Q: What does r2SCAN give for an O atom (bonded to 1 In and 2 Ga at 1.85 to 2.30 Å) in a-In-Ga-O (cation ratio In:Ga = 1:2) (sample 3, generated by quenching, no defect introduced) (remark: such values missed their lab check; a learned potential made the glass)?
A: The C_Q (e²qQ/h) of ¹⁷O is 6.17 MHz and the electric field gradient asymmetry parameter is 0.61.

Task: estimate the HSE06 on r²SCAN geometries result for an O atom (bonded to 2 Ga and 1 Zn; 3.35 Å from the defect) at an O vacancy (charge +2; the missing O was bonded to 2 Ga and 1 Zn; nearest metals Zn at 2.2 Å, Ga at 2.4 Å, Ga at 2.9 Å, Zn at 3.3 Å and Ga at 3.3 Å) in a-Ga-Zn-O (cation ratio Ga:Zn = 5:1) (remark: such values missed their lab check; a learned potential made the glass; includes a lasting rearrangement of the glass).
Answer: C_Q (e²qQ/h) of ¹⁷O 5.65 MHz

Q: What does LAK on r²SCAN geometries give for an O atom (bonded to 1 In, 2 Ga and 1 Zn; 2.57 Å from the defect) at an O vacancy holding one H (charge +1; as H on metal; the missing O was bonded to 1 In, 2 Ga and 1 Zn; nearest metals Ga at 1.8 Å, Zn at 2.1 Å, Ga at 2.3 Å, In at 2.4 Å and Ga at 3.5 Å) in amorphous phase of In-Ga-Zn-O with 1:4:1 cation stoichiometry (remark: such values missed their lab check; a learned potential made the glass)?
A: The C_Q (e²qQ/h) of ¹⁷O is 1.67 MHz.

Q: What does LAK on r²SCAN geometries give for an O atom (bonded to 2 Ga and 1 Zn; 3.55 Å from the defect) at interstitial H (charge -1; as a hydroxyl; nearest metals Ga at 2.4 Å, Ga at 2.6 Å, Ga at 2.9 Å, Zn at 3.0 Å and Ga at 3.1 Å) in a-Ga-Zn-O (cation ratio Ga:Zn = 2:1) (remark: such values missed their lab check; a learned potential made the glass; metals trap two of the electrons)?
A: The C_Q (e²qQ/h) of ¹⁷O is 6.03 MHz.